Calculations on ZnZr2WO8 (P-1) with DFT-HSE06 yield a calculated band gap of 4.27 eV.